Calculated properties

We ran r2SCAN with HSE06 band edges on a W substitutional on Ta in ferroelectric lithium metatantalate (at the chemical potential limit most favorable to the defect) and found that its defect formation energy at mid-gap is -0.94 eV.